DFT results

| compound | case | theory | remark | standard deviation over sites of the formation energy (charge +1) [eV] | standard deviation over sites of the formation energy (charge -1, counting only the hydride at -1) [eV] |
|---|---|---|---|---|---|
| interstitial H in amorphous InGaZnO4 (cooled at 3 K/ps) | Fermi level at the conduction band minimum, against ½H2 | HSE06 (relaxed in HSE06) | a learned potential made the glass; not checked against measurements | 0.18 | 0.27 |